Simulation summary

Ba3Pb5Si4O16 (space group Pm, No. 6); DFT (LDA) (remark: doubtful: it includes the strain energy of another functional's geometry); energy of formation -2.62 eV/atom
Zn3V2O8 (space group Cmce, No. 64); SCAN+rVV10 (remark: doubtful: it includes the strain energy of another functional's geometry); energy of formation -2.22 eV/atom
Ba3Zn2NiO6 (space group C2, No. 5); DFT (LDA) (remark: doubtful: it includes the strain energy of another functional's geometry); energy of formation -2.10 eV/atom
BaAg4Zn4 (space group I4/m, No. 87); DFT-PBEsol; energy of formation -0.10 eV/atom
ScAgTe2O8 (space group Cmmm, No. 65); DFT-HSE06 (remark: doubtful: it includes the strain energy of another functional's geometry); energy of formation -1.35 eV/atom
MgTa2Se2S2 (space group Pnnm, No. 58); DFT (LDA) (remark: doubtful: it includes the strain energy of another functional's geometry); energy of formation -1.17 eV/atom
La4AlIn3Se8 (space group Cm, No. 8); DFT-HSE06; energy of formation -1.55 eV/atom
Pd2AuSi4 (space group R-3m, No. 166); DFT (LDA) (remark: doubtful: it includes the strain energy of another functional's geometry); energy of formation -0.27 eV/atom